Simulation summary

Crystal, Symmetry, Functional, Result
C14H14N4S2, P21/c, r2SCAN+rVV10, me*[010] 1.5 m0; conduction-band effective mass 12° off the bc-plane normal 1.5 m0; electron effective mass at 12° from the c axis 2.5 m0
TlSbP2Se6, "P21, monoclinic", r2SCAN+rVV10, effective mass of electrons at an angle of 11° to [10−1] 0.61 m0; effective mass of electrons at an angle of 10° to [101] 1.4 m0; me*[010] 2.3 m0
yttrium copper tin selenide Y3CuSnSe7, "P63, hexagonal", DFT-r2SCAN, conduction-band effective mass parallel to the ab plane 0.96 m0; electron effective mass along [001] 0.29 m0
LiBC4O8, Pnma, DFT-r2SCAN, electron effective mass along a 4.4 m0; me*[010] 5.1 m0; electron effective mass along [001] 28 m0
PtTeSe4, C2/m, r2SCAN+rVV10, electron effective mass along a 0.30 m0; me*[010] 0.30 m0; electron effective mass perpendicular to the ab plane 0.48 m0
MgZn(SO4)2, "P21/c, monoclinic", DFT-r2SCAN, me*[010] 0.49 m0; electron effective mass at 15° from the c axis 0.53 m0; conduction-band effective mass 15° off the bc-plane normal 0.71 m0
Pb2Bi2Te4S, "P-3m1, trigonal", r2SCAN+rVV10, conduction-band effective mass parallel to the ab plane 0.13 m0; electron effective mass along [001] 0.68 m0
Pb2(CN2)Br2, "C2/m, monoclinic", r2SCAN+rVV10, effective mass of electrons at an angle of 20° to the normal of the ab plane 0.49 m0; me*[010] 0.54 m0; me* at 20° from a 1.0 m0
silver dicyanamide, "P3121, trigonal", r2SCAN+rVV10, conduction-band effective mass parallel to the ab plane 0.82 m0; electron effective mass along [001] 0.41 m0
Cs2CePmS4, P2/m, r2SCAN+rVV10, me*[010] 0.57 m0; me* at 7° from a 0.59 m0; effective mass of electrons at an angle of 7° to the normal of the ab plane 0.65 m0
cesium rubidium thallium fluoride Cs2RbTlF4, "P2/m, monoclinic", DFT-r2SCAN, effective mass of electrons at an angle of 13° to [101] 0.43 m0; me*[010] 0.66 m0; effective mass of electrons at an angle of 14° to [10−1] 1.4 m0
cesium holmium indium bromide CsHoIn2Br6, "R3, rhombohedral", r2SCAN+rVV10, conduction-band effective mass parallel to the ab plane 1.2 m0; electron effective mass along [001] 0.93 m0
K2SbCl5, P21/c, r2SCAN+rVV10, conduction-band effective mass 9° off the bc-plane normal 1.1 m0; me*[010] 2.1 m0; electron effective mass at 9° from the c axis 5.8 m0
cesium rubidium aluminum antimonide CsRb2AlSb2, "Ibam, orthorhombic", r2SCAN+rVV10, electron effective mass along a 0.19 m0; electron effective mass along [001] 0.24 m0; me*[010] 0.24 m0
Li2VP2O7, "P-1, triclinic", r2SCAN+U, effective mass of electrons at an angle of 11° to [1−10] 0.53 m0; effective mass of electrons at an angle of 13° to [110] 0.57 m0; effective mass of electrons at an angle of 12° to the normal of the ab plane 0.61 m0
lithium gold thorium telluride LiAuThTe3, "Cmcm, orthorhombic", r2SCAN+rVV10, electron effective mass along a 0.47 m0; me*[010] 1.5 m0; electron effective mass along [001] 1.8 m0